Calculated properties

Within r²SCAN ΔSCF on r²SCAN+rVV10 geometries, a V atom (in Cl2H2O2V; bonded to 2 O and 2 Cl, and to O of the surface) of the adsorbed product of the step O-VOCl2* + H2O → O-VCl2(OH)2* (earlier: VOCl3 binds at O-H and loses Cl as HCl) on α-cristobalite SiO2 (101) with silanol number αOH = 4.9 nm⁻² (single silanols) (surface concentration Γ = 0.61 nm⁻²) (remark: not checked against measurements; the product may have lower forms; less sure, as electrons probably drifted into a level that the hole pulls down; less sure for a transition metal in a compound) is found to have a V 2p3/2 core-level shift relative to V bonded to O and 3 Cl in gas-phase VOCl3 of -0.46 eV and a ΔEFS(V 2p3/2) relative to V bonded to O and 3 Cl in gaseous VOCl3 of -1.27 eV.